tetragonal YAu2 (I4/mmm, no. 139) (r²SCAN geometry) was studied in r2SCAN+SOC + Boltzmann transport with a constant mean free path (remark: the same calculation in r2SCAN missed its lab check; the mean Hall coefficient's sign depends on the scattering that is assumed), where its normal Hall coefficient at 295 K (low field along a, negative for n-type conduction) equals -1.39 ×10⁻¹⁰ m³/C, its normal Hall coefficient at 295 K in a weak magnetic field parallel to c (negative for n-type conduction) equals 3.07 ×10⁻¹⁰ m³/C and its direction-averaged ordinary low-field Hall coefficient RH at 295 K (negative for electrons) equals 0.098 ×10⁻¹⁰ m³/C.
Within RPBE + defect scattering theory, Li_Rh in cubic Rh (Fm-3m, no. 225) is found to have a dρ_0/dc (c → 0) of 3.19 μΩ cm per at.%.
Within r2SCAN+rVV10, tricarbonyl(1,3-cyclohexadiene)ruthenium adsorbed on a full inhibitor layer of acetic acid (bound by AcOH → C2H3O2* + ½ H2; 7.6 per nm²), less one molecule per cell, on pristine Ru(0001) (1.57 nm² supercell) is found to have a shortest distance from the molecule's C to an inhibitor's H of 2.52 angstrom, a vertical distance of the precursor's Ru above the undisturbed layer's highest heavy atom of 2.6 angstrom and a net Bader charge of the adsorbed molecule of -0.01 e.
The reaction O-H* + Ru(C6H6)(chd) → O-Ru(C6H6)(chd·H)* (Ru(C6H6)(chd) = (benzene)(1,3-cyclohexadiene)ruthenium) on non-crystalline Al2O3 with 7.2 surface OH groups per square nanometer (lateral cell area 1.11 nm², under 10 Pa of gas) was studied in transition-state theory on HSE06-D3(BJ)//r2SCAN+rVV10 (remark: r2SCAN+rVV10 missed its lab check on sticking probabilities; a lower path may exist; includes a surface proton's move; one patch of a glass that a learned potential made; other bonds change too; the product can fall back, so it assumes a further step that takes 1 s; the slab has a lower form), where its common logarithm of the net per-site reaction rate in s⁻¹ at 150 °C, competition from other reactions ignored equals -7.0, its common logarithm of the net per-site reaction rate in s⁻¹ at 250 °C, competition from other reactions ignored equals -8.6, its common logarithm of the net per-site reaction rate in s⁻¹ at 350 °C, competition from other reactions ignored equals -9.6 and its common logarithm of the net per-site reaction rate in s⁻¹ at 450 °C, competition from other reactions ignored equals -10.4.
Within DFT-r2SCAN, an intact O2 molecule in the interstitial space of amorphous In–Ga–Zn oxide (In/Ga/Zn = 2/1/1) (site: beside a void, species at charge 0: triplet O2, metal bonds: none for one O and Zn at 2.49 Å for the other, Fermi level: CBM, reference: O2 gas) (remark: a learned potential made the glass; not checked against measurements, and a related check on crystals missed; without dispersion; one site in one model; includes a lasting rearrangement of the glass) is found to have an E_f (q = -2) of 0.05 eV.
Na (P63/mmc) (r2SCAN structure) was studied in HSE06 + Boltzmann transport with a constant mean free path (remark: the same calculation in r2SCAN missed its lab check), where its nH(295 K) from the magnitude of the mean Hall coefficient equals 2.65 ×10²² cm⁻³ and its ratio of Hall mobility to mean free path (in nm) at 295 K equals 1.65 cm²/(V s).
substitutional Al on the N site in the TiN(111)/orthorhombic Hf0.5Zr0.5O2/TiN(111) stack with 5.6 extra O atoms per nm² (topmost electrode plane facing the oxide at interface 1, 6 Ti ligands, Ns = 6.3×10¹³ cm⁻²) was studied in LAK (remark: one site in one model; the defect moves or rebonds away from this site), where its QTAIM atomic charge of Al equals 1.53 e.
Within ωB97M-V//ωB97X-D3(BJ), the InO + Br channel of gas-phase InOBr dissociation (remark: not checked against measurements) is found to have a BDE at 0 K of 2.54 eV.
Within HISS, an N dangling bond (backed by two Si) near the interface of Si4O5N2 on Si(001) (4.6 Å into the amorphous Si4O5N2 from interface 2, total charge 0, reaction: N-H + H′2 → N-H′ + HH′) (remark: one path at one site in one model; the reactants have a lower arrangement; not checked against measurements) is found to have an Ea,fwd of 3.39 eV and a ΔE_rxn of 0.00 eV.
Within DFT-r2SCAN, an O atom (bonded to 3 In and 1 Ga at 1.93 to 2.31 Å) in amorphous InGaZnO4 (cooled at 270 K/ps) (defect-free, quenched sample 8) (remark: such values missed their lab check; a learned potential made the glass) is found to have a NQCC C_Q for ¹⁷O of -2.69 MHz and an asymmetry parameter η of the electric field gradient tensor of 0.40.
an intermediate of the gas-phase ligand exchange Cu(Me-amd) + BH3 → CuH + BH2N(C(CH3)(NCH3))(CH3) (singlet, with both the old and the new bonds; Me-amd: N,N'-dimethylacetamidinate) was studied in ωB97X-D3(BJ), where its length of the Cu–N bond that is cleaved in the reaction equals 1.95 angstrom, its Mayer bond order (MBO) of the Cu–N bond cleaved during the reaction equals 0.54, its length of the B–H bond that is cleaved in the reaction equals 1.28 angstrom, its Mayer bond order (MBO) of the B–H bond cleaved during the reaction equals 0.74, its d(Cu–H) for the bond formed by the reaction equals 1.81 angstrom and its Mayer bond order of the new Cu–H bond made by the reaction equals 0.25.
amorphous gallium zinc oxide (Ga:Zn = 1:2 in atomic ratio) with interstitial chlorine (where at net charge -1 it sits as a chloride ion forming 2.34 Å, 2.39 Å and 2.55 Å Cl–Zn bonds, electron chemical potential at the CBM, referred to (1/2)Cl2) was studied in DFT-HSE06 (remark: a learned potential made the glass; not checked against measurements; one site in one model), where its E_f (q = -1) equals -1.26 eV.
a-In-Ga-Zn-O (In:Ga:Zn = 1:3:2) containing an H_i defect (EF − E_CBM = 0, Δμ = 0 with respect to ½H2) was studied in DFT-r2SCAN (remark: a learned potential made the glass; not checked against measurements), where its SD of E_form over sites (charge state +1) equals 0.21 eV and its standard deviation of E_form across sites for q = -1 (only the hydride included at q = -1) equals 0.20 eV.
Within rev-vdW-DF2, NH3* on γ-TiAl(110) with Al termination is found to have a minimum adsorbate–surface N–Al distance of 2.09 angstrom and a d(N–H) in the adsorbate of 1.03 angstrom.
A Si atom (in Cl2Si; bonded to 2 Cl, and to O of the surface) of the adsorbed product of the step O-Si(nPr)Cl2* + H → O-SiCl2* + C3H8 (earlier: Si(nPr)Cl3 binds at O-H and loses Cl as HCl) on (101) surface of α-cristobalite SiO2 with a single-silanol density of 4.9 nm⁻² (surface concentration Γ = 0.61 nm⁻²) was studied in HSE06 ΔSCF on r2SCAN+rVV10 geometries (remark: its lab check passed, but had no case like this; the product may have lower forms), where its Si 2p3/2 core-electron binding energy (CEBE) from the adsorbate-free substrate's vacuum level on a scale anchored to one measured line equals 108.99 eV and its Si 2p3/2 binding energy shift relative to the substrate peak equals 0.30 eV.
Within RPBE ΔSCF on r2SCAN+rVV10 geometries, an N atom (bonded to H and 2 C) of gaseous diisopropylamine (HNiPr2) (isolated-molecule calculation) is found to have a N 1s CEBE (vs. vacuum, calibrated to one measured line) of 404.07 eV and a XPS chemical shift of N 1s vs. N bonded to 3 H in NH3(g) of -1.45 eV.
Within DFT-HSE06, Li_i in polar orthorhombic ZrO2 (remark: this charge state isn't settled) is found to have a d_min(Li–O), q = -1 of 1.82 angstrom.
Within ωB97M-V//ωB97X-D3(BJ), the gas-phase dissociation IrCp(C2H4) → IrCp + C2H4 (remark: not checked against measurements) is found to have a BDE at 0 K of 2.84 eV.
gaseous pyrimidine was studied in CCSD(T)//ωB97X-D3(BJ), where its vertical ionization energy equals 9.80 eV.
Within PBEsol ΔSCF on r2SCAN+rVV10 geometries, a C atom (in C5H7O2; bonded to H and 2 C) of reacted acetylacetone (enol) (split into C5H7O2 (on Hf) and H (on O)) on HfO2(001) (monoclinic, clean surface) (surface concentration Γ = 0.95 nm⁻²) (remark: its lab check passed, but had no case like this; the surface is metastable, as it has a lower form; other products may be lower) is found to have a C 1s core-electron binding energy (CEBE) from the adsorbate-free substrate's vacuum level on a scale anchored to one measured line of 290.57 eV.
zinc-blende GaSb (F-43m, no. 216) was studied in HSE06 (partly with r2SCAN force constants) + 3- and 4-phonon and isotope scattering (remark: not checked against measurements), where its ⟨τph⁻¹⟩ (0.5 THz, 300 K) equals 1.5 ns⁻¹, its ⟨τph⁻¹⟩ (1 THz, 300 K) equals 2.2 ns⁻¹, its ⟨τph⁻¹⟩ (1.5 THz, 300 K) equals 12 ns⁻¹, its ⟨τph⁻¹⟩ (2 THz, 300 K) equals 38 ns⁻¹ and its ⟨τph⁻¹⟩ (3 THz, 300 K) equals 47 ns⁻¹.
Within scalar-relativistic MP2, an isolated neutral Mo–Ir atom pair (lowest electronic state obtained, classical binary collision, repulsive part of the potential only, energy in the centre-of-mass frame) (remark: not checked against measurements; far from CCSD(T), as second order isn't enough) is found to have a momentum transfer cross-section σmt at a collision energy of 100 eV of 4.78 Å², a momentum transfer cross-section σmt at a collision energy of 300 eV of 3.29 Å², a momentum transfer cross-section σmt at a collision energy of 1000 eV of 1.97 Å² and a momentum transfer cross-section σmt at a collision energy of 3000 eV of 1.11 Å².
Within r2SCAN+rVV10, the reaction Ga(CH3)3(g) + H* → Ga(CH3)2* + CH4(g) (exchange with a surface group; the molecule's C atom bonds to the surface group's H atom, and the rest of the molecule stays on the surface) at a surface Al atom on hydrogen-terminated AlN(0001) surface (fractional H surface coverage 0.75, slab supercell with 1.00 nm² surface area per side) (remark: not checked against measurements; other bonds change too; the product isn't quite the equation's) is found to have a reverse activation energy from the adsorbed products of 1.35 eV.
Within PW6B95-D3(BJ)//ωB97X-D3(BJ), the reactant complex of the gas-phase oxidative addition Ir(EtCp) + H2O → IrH(EtCp)(OH) (S = 1) (remark: not checked against measurements; strong spin-orbit coupling is left out) is found to have an enthalpy minus the summed enthalpies of the isolated reactants, all at 298 K of -82.1 kJ mol⁻¹.